Calculated properties

[rVV10] trigonal MoHfS3Te (#156), +0.8% biaxial strain in the (0001) plane: volume = 22.5 Å³/atom
[vdW-DF2] tetragonal Al2CuAgSe4 (#82): volume = 25.7 Å³/atom